When hexagonal Re [P6_3/mmc, #194] is calculated with PBEsol + non-self-consistent spin-orbit coupling on rescaled r2SCAN geometries (remark: not checked against measurements), the area-normalized bulk ballistic conductance G_bal/A along [2-1-10] at room temperature is 0.973 ×10¹⁵ S/m².